First-principles data

orthorhombic LaCuHf$_{2}$N$_{4}$ (Cmcm)
functional: r²SCAN+SOC
direction-averaged hole mass m$_{h}$ (harmonic mean): 0.614 m0

tetragonal Sc$_{4}$LiAg$_{3}$Se$_{8}$ (I$\bar{4}$)
functional: DFT-r2SCAN
direction-averaged hole mass m$_{h}$ (harmonic mean): 0.575 m0
alloy formation enthalpy from the P$\bar{4}$21m parent compounds ScAgSe$_{2}$ and ScLiSe$_{2}$: 0.071 meV per atom

tetragonal vanadyl phosphate (VPO$_{5}$) (P4/nmm), freestanding sheet, number of layers: 2
functional: r²SCAN+D3(BJ)
direction-averaged hole mass m$_{h}$ (harmonic mean): 1.541 m0

rhombohedral Ba$_{3}$Ca$_{3}$AsP$_{5}$ (R3)
functional: optB88-vdW
remark: doubtful: the gap is so narrow that the bands may be inverted
direction-averaged hole mass m$_{h}$ (harmonic mean): 0.711 m0

CdZn2STe2 (P3m1)
functional: DFT (LDA)
direction-averaged hole mass m$_{h}$ (harmonic mean): 0.157 m0

monoclinic ordered Hf$_{0.5}$Zr$_{0.5}$S$_{3}$ (Pm)
functional: TASK
remark: doubtful
direction-averaged hole mass m$_{h}$ (harmonic mean): 1.036 m0

trigonal LaPtI (P$\bar{3}$m1)
functional: LDA+SOC
direction-averaged hole mass m$_{h}$ (harmonic mean): 0.664 m0

Ga5Sb3Se3 (Pmm2)
functional: mTASK
direction-averaged hole mass m$_{h}$ (harmonic mean): 0.196 m0

KCa2BiO5 (Immm)
functional: r²SCAN+D4
remark: doubtful
direction-averaged hole mass m$_{h}$ (harmonic mean): 2.233 m0

PbCdSn2Se2S2 (C2/m)
functional: DFT (LDA)
remark: doubtful: the gap is so narrow that the bands may be inverted
direction-averaged hole mass m$_{h}$ (harmonic mean): 0.222 m0

monoclinic Ba$_{2}$Ag$_{2}$S$_{2}$Se (C2/m)
functional: r²SCAN+D4
direction-averaged hole mass m$_{h}$ (harmonic mean): 0.839 m0

tetragonal zinc tantalate (ZnTa$_{2}$O$_{6}$) (P4$_{2}$/mnm)
functional: DFT-r2SCAN
direction-averaged hole mass m$_{h}$ (harmonic mean): 1.881 m0